With HSE06 hybrid DFT, we obtain for AuBa2CoN2 (Pmmm, #47) (lattice parameters set to Ba2CoCuN2 values) a net magnetic moment μ of 0.00 Bohr magnetons per atom. Calculations on Lu2O7Pb2 (Fd-3m, #227) with DFT (PBEsol) yield a V/N of 13.4 Å^3/atom. Calculations on HfLa2N2S2 (I4/mmm, #139) with DFT (PBEsol) yield a calculated lowest direct bandgap of 0.713 eV. With MACE-MPA-0 (machine-learned potential), we obtain for Co4EuSb3 (P4/mmm, #123) a Hill shear modulus of 27.07 GPa, a Young's modulus (Voigt–Reuss–Hill average) of 72.46 GPa, a C11 of 119.1 GPa, a C12 of 36.43 GPa, a C13 of 65.34 GPa and a C33 of 100.8 GPa. Calculations on AgGa2InSc4 (R-3m, #166) with SOGGA yield a formation energy of -0.51 eV/atom. With r2SCAN meta-GGA, we obtain for AgCd2InSe4 (I-42m, #121) a Hill shear modulus of 14.22 GPa, a Young's modulus (Voigt–Reuss–Hill average) of 39.10 GPa, a C11 of 63.13 GPa, a C12 of 46.62 GPa and a C13 of 46.45 GPa. With r²SCAN+rVV10, we obtain for Mn5NiRh4 (P3m1, #156) (remark: doubtful: it includes the strain energy of another functional's geometry) a formation energy of -0.04 eV/atom. With HSE06 hybrid DFT, we obtain for CuI6Na (P-1, #2) a calculated band gap of 0.87 eV. Calculations on Cu2HgPbS3Se (P1, #1) (ordering with P1 symmetry, 50% of pairs unlike) with PET-OMAD-S (machine-learned potential) yield a B_0 of 61 GPa. With optPBE-vdW, we obtain for CoIr9Ru2 (P4/mmm, #123) (+1% (100) biaxial strain, out-of-plane dimension fixed) a calculated band gap of 0.00 eV. With vdW-DF3-opt1, we obtain for Mg4ZrAg5 (P4/mmm) (+0.5% biaxial strain in the (110) plane) a calculated band gap of 0.00 eV. With r²SCAN+D3(BJ), we obtain for F6HgTc (C2/m, #12) (remark: doubtful: two programs disagree under rev-vdW-DF2) a V/N of 14.4 Å^3/atom. Calculations on CrMo2O8 (P-3m1, #164) with SCAN yield a calculated band gap of 0.00 eV. With PBEsol+DMFT, we obtain for Cu6Ni (R-3, #148) a largest screened d-shell local moment in the paramagnetic phase of 0.108 μB, a max. instantaneous d moment of 0.957 μB and a quasiparticle mass enhancement factor m*/m_b of 1.256. With DFT (PBEsol), we obtain for V5Se4 (I4/m) (on the lattice of Ta5Se4) a ⟨d_NN⟩ of 2.543 Å and a mean first-shell distance at the V site of 2.882 Å. With SCAN, we obtain for In3GaAs3P (P4/mmm) (-2.4% biaxial strain in the (001) plane) a calculated band gap of 0.00 eV. Calculations on C4H6N2S3 (P21/c, #14) with r²SCAN+D4 yield a calculated band gap of 3.00 eV. Calculations on anti-CdI2-type OTi2 (P-3m1, #164) (+6.75% shear, axes [0001] and [1-100]) with r2SCAN meta-GGA yield a calculated band gap of 0.00 eV. Calculations on BiLiO6Si2 (R3, #146) with r2SCAN meta-GGA yield a reciprocal of the direction-averaged inverse hole effective mass of 1.246 m₀. With r2SCAN meta-GGA, we obtain for Ru4Rh3Co (Pm) (+1.6% biaxial strain in the (001) plane) a net magnetic moment μ of 0.32 Bohr magnetons per atom. With DFT (PBEsol), we obtain for CoNb5PtRu5 (Imm2, #44) a V/N of 15.0 Å^3/atom. With DFT (PBEsol), we obtain for FeMn5 (Cm, #8) ((100) biaxial strain, ε = +1.6%) a calculated band gap of 0.00 eV. Calculations on Ca2CuF8 (C2/m, #12) (+3% (010) biaxial strain, out-of-plane dimension fixed) with HSE06 hybrid DFT yield a net magnetic moment μ of 0.09 Bohr magnetons per atom. With PBEsol+DMFT, we obtain for AuCuFe2O4 (P-6m2, #187) ((0001) biaxial strain, ε = +1.2%) a largest screened d-shell local moment in the paramagnetic phase of 4.752 μB and a max. instantaneous d moment of 4.775 μB.